Simulation summary

Compound	System	Theory	Remark	Core-level Zr 3d5/2 binding energy (from the vacuum level of the adsorbate-free surface, calibrated to one measured line) [eV]
clean (-111) face of ZrO2 in the monoclinic phase	surface Zr atom (bonded to 6 O, and to I of the adsorbate; 1.4 Å below the adsorbate-free surface's top heavy atom; one of 4 alike) beside intact adsorbed HfI4, coverage 0.75 per nm²	HSE06 ΔSCF on r2SCAN+rVV10 geometries	its lab check passed, but had no case like this; its calibration, in a metal, may not carry over; less sure for a transition metal in a compound	186.57